We ran HSE on a Te–Ga defect pair (Te$_{As}$–Ga$_{As}$) in GaAs (gallium arsenide) (charge 0, spin 1/2, about Cs symmetry, nucleus: Ga with 3 As at 2.45 to 2.47 Å and 1 Ga at 2.56 Å, 2.56 Å from the atom with the most spin) (remark: the isotropic part lacks core polarization) and found that its principal ⁶⁹Ga hyperfine value (smallest in size) is 399 MHz, its principal ⁶⁹Ga hyperfine value (middle in size) is 401 MHz and its principal ⁶⁹Ga hyperfine value (largest in size) is 611 MHz.
We ran HSE on a F–Cd defect pair (F$_{N}$–Cd$_{Ga}$) in GaN (gallium nitride) (charge 0, spin 1/2, about C1 symmetry, nucleus: Ga with 4 N at 1.93 to 1.96 Å, 3.12 Å from the atom with the most spin) (remark: this charge is never the stable one; the isotropic part lacks core polarization) and found that its principal ⁶⁹Ga hyperfine value (smallest in size) is 77.0 MHz, its principal ⁶⁹Ga hyperfine value (middle in size) is 77.4 MHz and its principal ⁶⁹Ga hyperfine value (largest in size) is 87.8 MHz.
We ran HSE on a Rh dopant on a Ga site in monoclinic gallium oxide (charge +1, spin 1/2, on the Ga site with 6 O at a mean 2.00 Å, about Cs symmetry, nucleus: Ga with 4 O at 1.82 to 1.90 Å, 3.34 Å from the atom with the most spin) (remark: the isotropic part lacks core polarization) and found that its principal ⁶⁹Ga hyperfine value (smallest in size) is 13.2 MHz, its principal ⁶⁹Ga hyperfine value (middle in size) is 13.5 MHz and its principal ⁶⁹Ga hyperfine value (largest in size) is 21.6 MHz.
We ran HSE on a vacancy–Si defect pair (V$_{P}$–Si$_{Ga}$) in GaP (gallium phosphide) (charge +1, spin 1/2, about Cs symmetry, nucleus: Ga with 4 P at 2.35 to 2.39 Å, 3.91 Å from the atom with the most spin, mean of 2 alike) (remark: this charge is never the stable one; the isotropic part lacks core polarization) and found that its principal ⁶⁹Ga hyperfine value (smallest in size) is 72.7 MHz, its principal ⁶⁹Ga hyperfine value (middle in size) is 73.7 MHz and its principal ⁶⁹Ga hyperfine value (largest in size) is 95.0 MHz.